DFT results

1. Σ5 (210)[001] symmetric tilt grain boundary in rock-salt MgO: r2SCAN distance of closest approach between Mg atoms 2.88 Å, minimum Mg–O interatomic distance 1.97 Å, distance of closest approach between O atoms 2.89 Å